Calculated properties

ScSbSeTe2 in R3m, -1% biaxial strain in the (0001) plane by LDA => calculated band gap 0.00 eV
W<sub>4</sub>Se<sub>7</sub>Te in P3m1, trigonal, (0001) in-plane biaxial strain of -2.4% by PBE+D3(BJ) => a-axis length 3.226 angstrom, lattice parameter c 26.07 angstrom, ρ<sub>calc</sub> 10.00 g/cm³, nearest-neighbor distance averaged over all atoms 2.538 angstrom, shortest Se nearest-neighbour distance 2.517 angstrom, longest Se–X distance (X = first-shell neighbor) 2.525 angstrom
InGaAl2O6 in R3, at 5 GPa by GW (G0W0 from PBE) => calculated smallest valence-to-conduction band gap at the same k-point 5.624 eV
ScInN<sub>2</sub> in Pna2<sub>1</sub>, orthorhombic by LDA => average electron effective mass 0.50 m₀
RuNiBi<sub>2</sub> in P-3m1, trigonal, (0001) in-plane biaxial strain of +1.6% by MACE-MPA-0 (machine-learned potential) => volume 20.5 Å3/atom
Zr<sub>3</sub>TiZn<sub>8</sub> in R3m, rhombohedral, +1.5% uniaxial strain parallel to [0001] by r²SCAN => a-axis length 5.127 angstrom, lattice parameter c 25.61 angstrom, ρ<sub>calc</sub> 7.216 g/cm³, nearest-neighbor distance averaged over all atoms 2.711 angstrom, shortest Zr nearest-neighbour distance 2.983 angstrom, longest Zr–X distance (X = first-shell neighbor) 3.237 angstrom
BaNiS2 in P4/nmm, +1% uniaxial strain along [110] by RPBE => DOS near E<sub>F</sub> (about ±0.2 eV) 0.487 states/eV per atom
AlB<sub>3</sub>N<sub>2</sub>As<sub>2</sub> in P3m1, trigonal by LDA (remark: doubtful: it includes the strain energy of another functional's geometry) => ΔH<sub>f</sub> 0.11 eV per atom